Calculations on a film with its surfaces parallel to the (110) planes of Sr1 Tl1 (around 8 angstroms thick, outermost strontium swapped out for lithium) with DFT-PBEsol yield an electron work function of 3.47 eV. Calculations on the (110) surface of ZrNb4Mn5 in P4/mmm (8.6 Å film) with hybrid DFT (HSE06) (remark: doubtful) yield an electron work function of 4.21 eV. With r²SCAN+rVV10, we obtain for the (0001) surface of CoAl3 in P63/mmc (11.2 Å film) an electron work function of 3.71 eV. With r²SCAN+SOC, we obtain for an Au1 In2 Pd1(101̄0) slab in #164 (t_film = 14.5 Å) an electron work function of 4.00 eV.